First-principles data

[r²SCAN+rVV10] Ba2RhSb (space group Amm2): unscreened plasma energy of free electrons = 1.78 eV, least unscreened plasma energy over polarisations = 1.08 eV, lowest plasmon = 9.39 eV, sunlight absorbed by an opaque piece = 56 %, daylight through a 10 nm film = 34 %, width of hyperbolic range = 0.05 eV
[r2SCAN meta-GGA] TiPd4Zn2Sn (space group P4/mmm): unscreened plasma energy of free electrons = 4.95 eV, least unscreened plasma energy over polarisations = 4.86 eV, lowest plasmon = 12.61 eV, plasmonic quality −ε1/ε2 at 633 nm = 0.15, sunlight absorbed by an opaque piece = 41 %, daylight through a 10 nm film = 24 %
[r2SCAN meta-GGA] Sr2Au4In2Ga (space group I4/mmm): unscreened plasma energy of free electrons = 6.06 eV, least unscreened plasma energy over polarisations = 5.73 eV, lowest plasmon = 11.13 eV, plasmonic quality −ε1/ε2 at 633 nm = 1.1, sunlight absorbed by an opaque piece = 27 %, daylight through a 10 nm film = 37 %
[r2SCAN meta-GGA] CaCu5-type YNi5: unscreened plasma energy of free electrons = 4.41 eV, least unscreened plasma energy over polarisations = 4.18 eV, lowest plasmon = 8.09 eV, plasmonic quality −ε1/ε2 at 633 nm = 0.30, sunlight absorbed by an opaque piece = 35 %, daylight through a 10 nm film = 22 %